DFT results

Ra4Pb3Sn (#25) by anisotropic Eliashberg theory in r2SCAN => r2SCAN superconducting critical temperature from the anisotropic Eliashberg equations 0.0 K
Mo3C2 (#31) by anisotropic Eliashberg theory in r2SCAN => r2SCAN superconducting critical temperature from the anisotropic Eliashberg equations 7.3 K; vs observed: Mo3C2 (hexagonal, P63/mmc): superconducting temperature = 8 K
PrB4 (praseodymium tetraboride) (#127) by anisotropic Eliashberg theory in r2SCAN => r2SCAN superconducting critical temperature from the anisotropic Eliashberg equations 0.0 K
SrNi2P2 (#139) by anisotropic Eliashberg theory in r2SCAN => r2SCAN superconducting critical temperature from the anisotropic Eliashberg equations 3.0 K; vs observed: SrNi2P2 (phase not stated): superconducting temperature = 1.4 K (single crystal)